At the r2SCAN level, N on Se's site in zinc-blende ZnSe in F-43m (charge -1) shows a Bader charge of Zn (mean over 4 atoms 2.0 Å from the defect's centre) of 0.92 e and a Bader charge of Se (mean over 11 atoms 3.9 Å from the defect's centre) of -0.82 e.
According to r2SCAN, a zinc-site vacancy (V_Zn) in zinc-blende ZnS in F-43m (charge -2, atom: Zn with 4 S at 2.26 to 2.37 Å, 3.7 Å from the defect) has a Bader charge of Zn (ground state) of 0.93 e and a change in the Bader charge of Zn (from the perfect crystal) of -0.01 e.
At the r²SCAN on r²SCAN+rVV10 geometries level, a surface Zn atom (bonded to 4 O; 1.3 Å below the adsorbate-free surface's top heavy atom; one of 4 alike) beside intact adsorbed HfCp(NMe2)3 on hydroxylated (0001) surface of wurtzite ZnO with 5.6 bridging OH groups per nm² (coverage 0.92 per nm²) (remark: the slab has an unscreened polarization field; partly dissociated, with a bond stretched by over 18%; a bond of the surface opens) shows a Bader charge of Zn (ground state) of 1.29 e.